Computed values

When CeSn3S8 [Pm-3m] is calculated with MS1, the formation energy per atom is -0.3 eV atom⁻¹.